Computed values

r²SCAN gives 99Ru Mössbauer spectroscopy of tetragonal RhRuKAs₂ (space group I-4m2) a δ_IS (Ru, rel. to Ru metal) of -0.47 mm/s, a Mössbauer quadrupole coupling of ruthenium of 0.17 mm/s, a main component V_zz of the EFG tensor at Ru of 2.20 ×10²¹ V/m² and an EFG asymmetry parameter η at the Ru site of 0.00. r²SCAN gives Na5LuMo4O16 (space group I41/a) an elastic stiffness C16 of -7.6 GPa. r²SCAN predicts that ScNiGa (space group Pnma) has a density of states at the Fermi energy of 0.58 per eV per atom. r²SCAN gives rhombohedral ZnDyPO (space group R-3m) a bulk modulus divided by modulus of rigidity of 1.76, a longitudinal acoustic velocity of 5.29 km/s, a S-wave velocity V_S of 3.01 km/s, an average sound velocity of 3.35 km/s, a Debye temperature of 393 K and a theoretical minimum κ_L of 0.98 W/m-K. HSE gives orthorhombic PtPd₂CdO₆ (space group Cmmm) a computed E_gap of 0.44 eV. r²SCAN gives La2YRh2 (space group P4/mbm) a La 5d orbital occupancy per atom of 2.1, an E_F-referenced center of mass of the occupied La 5d partial DOS of -2.16 eV, a La 4f orbital occupancy per atom of 0.2, an E_F-referenced center of mass of the occupied La 4f partial DOS of -1.74 eV, an Y 4d orbital occupancy per atom of 1.8 and an E_F-referenced center of mass of the occupied Y 4d partial DOS of -1.83 eV. r²SCAN predicts that cubic MnMoWTi (space group F-43m) has a DOS at E_F with SOC of 0.54 per eV per atom. r²SCAN+U+rVV10 gives rhombohedral MnNiCs₂Br₆ (space group R-3m) a net magnetization of 0.30 Bohr magnetons per atom.